Calculated properties

In4AsPO10 (P1), neutral In vacancy (site 4 of 4), 32-atom cell; PBEsol; total spin magnetic moment of the cell: 0.927 μB; largest local spin magnetic moment μ_spin: 0.158 μB